bare C54-TiSi2(001), surface Ti atom (bonded to 8 Si, and to N of the adsorbate; 0.2 Å above the adsorbate-free surface's top heavy atom; one of 2 alike) beside intact adsorbed ZrCp(NMe2)3, coverage 0.64 per nm² | r2SCAN+rVV10 (remark: the thin slab distorts; the surface is metastable, as it has a lower form; at best metastable, as a reacted form is lower) | shortest bond length Ti-Si: 2.63 Å | longest bond length Ti-Si: 2.96 Å | bond length Ti-N (to the adsorbate): 2.22 Å